{"formula": "Ga2PBr", "sg": "P3m1", "case": "on the lattice of Ga2PCl", "xc": "DFT (LDA)", "near-Fermi-level density of states (DOS, window half-width ≈ 0.4 eV) [states/eV per atom]": 0.174}
{"formula": "tetragonal Ti3Si", "sg": "P4_2/n, #86", "xc": "DFT (PBEsol)", "near-Fermi-level density of states (DOS, window half-width ≈ 0.4 eV) [states/eV per atom]": 1.150}
{"formula": "orthorhombic Ru11Mo", "sg": "Pmm2, #25", "case": "uniaxial strain ε = +2% along [100]", "xc": "MS2", "near-Fermi-level density of states (DOS, window half-width ≈ 0.4 eV) [states/eV per atom]": 0.799, "strain energy per atom [meV/atom]": 8.061, "uniaxial stress (+ tensile, − compressive) [GPa]": 9.322}
{"formula": "FeYAsS", "sg": "P4/nmm", "case": "no spin", "xc": "SCAN", "near-Fermi-level density of states (DOS, window half-width ≈ 0.4 eV) [states/eV per atom]": 0.495}
{"formula": "hexagonal Li8RhO6", "sg": "P6_3cm, #185", "xc": "DFT (LDA)", "remark": "doubtful: the k-mesh, or the interpolation on it, may be too coarse", "near-Fermi-level density of states (DOS, window half-width ≈ 0.4 eV) [states/eV per atom]": 0.128}
{"formula": "Re2WMoTe8", "sg": "Pm", "xc": "optB88-vdW", "near-Fermi-level density of states (DOS, window half-width ≈ 0.4 eV) [states/eV per atom]": 0.405}
{"formula": "orthorhombic Ti3VO8", "sg": "Cmmm, #65", "case": "(100)-plane biaxial strain: -2.4%", "xc": "DFT (PBEsol)", "remark": "doubtful: the average over energy may be far from the value at the Fermi level itself, and can even change the other way", "near-Fermi-level density of states (DOS, window half-width ≈ 0.4 eV) [states/eV per atom]": 0.289, "spin polarisation near the Fermi level [%]": 79.43}
{"formula": "monoclinic Mg10TlGa", "sg": "C2, #5", "case": "(001)-plane biaxial strain: -4.5%", "xc": "DFT (PBE)", "near-Fermi-level density of states (DOS, window half-width ≈ 0.4 eV) [states/eV per atom]": 0.386, "mean biaxial stress (tension positive) [GPa]": -2.290}
{"formula": "tetragonal K3Re2OBr10", "sg": "I4/mmm, #139", "xc": "DFT (LDA)", "near-Fermi-level density of states (DOS, window half-width ≈ 0.4 eV) [states/eV per atom]": 0.454, "spin polarisation near the Fermi level [%]": -21.14, "largest local magnetic moment (spin contribution) [μ_B]": 0.794}
{"formula": "orthorhombic MgAl2", "sg": "Cmcm, #63", "xc": "DFT (PBEsol)", "near-Fermi-level density of states (DOS, window half-width ≈ 0.4 eV) [states/eV per atom]": 0.404}
{"formula": "Chevrel-phase Mo6InSe8", "sg": "R-3, #148", "xc": "DFT (PBE)", "near-Fermi-level density of states (DOS, window half-width ≈ 0.4 eV) [states/eV per atom]": 0.544}
{"formula": "rhombohedral Li8WO6", "sg": "R-3, #148", "case": "(0001)-plane biaxial strain: -3%", "xc": "DFT (PBEsol)", "remark": "doubtful", "near-Fermi-level density of states (DOS, window half-width ≈ 0.4 eV) [states/eV per atom]": 0.427}
{"formula": "TiMoN2", "sg": "P-6", "xc": "DFT (PBE)", "remark": "doubtful", "near-Fermi-level density of states (DOS, window half-width ≈ 0.4 eV) [states/eV per atom]": 0.239}
{"formula": "TaNbMo2Co8", "sg": "P3m1", "xc": "DFT (PBEsol)", "near-Fermi-level density of states (DOS, window half-width ≈ 0.4 eV) [states/eV per atom]": 1.477, "spin polarisation near the Fermi level [%]": -3.46, "largest local magnetic moment (spin contribution) [μ_B]": 0.241}
{"formula": "Fe2GeSi", "sg": "P-6m2", "case": "+3% biaxial strain in the (0001) plane", "xc": "DFT (PBEsol)", "near-Fermi-level density of states (DOS, window half-width ≈ 0.4 eV) [states/eV per atom]": 0.880, "spin polarisation near the Fermi level [%]": -57.28, "largest local magnetic moment (spin contribution) [μ_B]": 1.115, "strain energy per atom [meV/atom]": 28.76, "mean biaxial stress (tension positive) [GPa]": 10.76}
{"formula": "TaSi5C5Sn", "sg": "P3", "case": "-1.5% uniaxial strain along [11-20]", "xc": "DFT (PBE)", "near-Fermi-level density of states (DOS, window half-width ≈ 0.4 eV) [states/eV per atom]": 0.240, "strain energy per atom [meV/atom]": 1.685, "uniaxial stress (+ tensile, − compressive) [GPa]": -2.847}
{"formula": "trigonal Ta2HfNbCo6Ge2", "sg": "P3m1, #156", "xc": "DFT (r2SCAN)", "near-Fermi-level density of states (DOS, window half-width ≈ 0.4 eV) [states/eV per atom]": 1.008}
{"formula": "trigonal NbHf3Se2Te6", "sg": "P3m1, #156", "xc": "vdW-DF2", "near-Fermi-level density of states (DOS, window half-width ≈ 0.4 eV) [states/eV per atom]": 0.458}
{"formula": "TiHfCN", "sg": "Cm", "xc": "DFT (PBEsol)", "near-Fermi-level density of states (DOS, window half-width ≈ 0.4 eV) [states/eV per atom]": 0.282}
{"formula": "trigonal MgCd3Cu2O6", "sg": "P3m1, #156", "case": "(0001)-plane biaxial strain: -0.8%", "xc": "DFT (r2SCAN)", "near-Fermi-level density of states (DOS, window half-width ≈ 0.4 eV) [states/eV per atom]": 0.280, "strain energy per atom [meV/atom]": 0.873, "mean biaxial stress (tension positive) [GPa]": -1.088}
{"formula": "Ta3AlC2 MAX phase", "case": "(0001)-plane biaxial strain: +3.6%", "xc": "RPBE", "near-Fermi-level density of states (DOS, window half-width ≈ 0.4 eV) [states/eV per atom]": 0.337, "strain energy per atom [meV/atom]": 42.12, "mean biaxial stress (tension positive) [GPa]": 12.30}
{"formula": "cementite-type Co3C", "case": "-3.6% axial strain along [100] at fixed cross-section", "xc": "DFT (PBEsol)", "near-Fermi-level density of states (DOS, window half-width ≈ 0.4 eV) [states/eV per atom]": 1.091, "spin polarisation near the Fermi level [%]": -44.24, "largest local magnetic moment (spin contribution) [μ_B]": 0.935, "uniaxial stress (+ tensile, − compressive) [GPa]": -19.21}
{"formula": "trigonal HfTaV4N6", "sg": "P3m1, #156", "case": "(10-10)-plane biaxial strain: -0.8%", "xc": "DFT (r2SCAN)", "near-Fermi-level density of states (DOS, window half-width ≈ 0.4 eV) [states/eV per atom]": 0.695, "strain energy per atom [meV/atom]": 2.066, "mean biaxial stress (tension positive) [GPa]": -4.232}
{"formula": "tetragonal HfV2H4", "sg": "I4_1/a, #88", "xc": "DFT (PBE)", "near-Fermi-level density of states (DOS, window half-width ≈ 0.4 eV) [states/eV per atom]": 0.487}
{"formula": "monoclinic NiPdIn2", "sg": "C2/m, #12", "xc": "DFT (PBE)", "near-Fermi-level density of states (DOS, window half-width ≈ 0.4 eV) [states/eV per atom]": 0.445}
{"formula": "W2CrOsO12", "sg": "Imm2", "xc": "BLYP", "near-Fermi-level density of states (DOS, window half-width ≈ 0.4 eV) [states/eV per atom]": 0.316}
{"formula": "orthorhombic AgCuAs2Se2", "sg": "Pmn2_1, #31", "xc": "DFT (PBE)", "near-Fermi-level density of states (DOS, window half-width ≈ 0.4 eV) [states/eV per atom]": 0.156}
{"formula": "In", "sg": "Pm-3m", "xc": "DFT (PBEsol)", "near-Fermi-level density of states (DOS, window half-width ≈ 0.4 eV) [states/eV per atom]": 0.521}
{"formula": "monoclinic HfZrTa2S8", "sg": "P2/m, #10", "xc": "DFT (PBE)", "near-Fermi-level density of states (DOS, window half-width ≈ 0.4 eV) [states/eV per atom]": 0.345}
{"formula": "Ti2ZrN3", "sg": "P-3m1", "xc": "DFT (LDA)", "near-Fermi-level density of states (DOS, window half-width ≈ 0.4 eV) [states/eV per atom]": 0.374}
{"formula": "Nb3Si", "sg": "I-4", "case": "-1.5% biaxial strain in the (001) plane", "xc": "AM05", "near-Fermi-level density of states (DOS, window half-width ≈ 0.4 eV) [states/eV per atom]": 0.734}
{"formula": "tetragonal CuCdO2", "sg": "P4/nmm, #129", "case": "in the CuZnO2 lattice", "xc": "DFT (PBE)", "near-Fermi-level density of states (DOS, window half-width ≈ 0.4 eV) [states/eV per atom]": 0.424}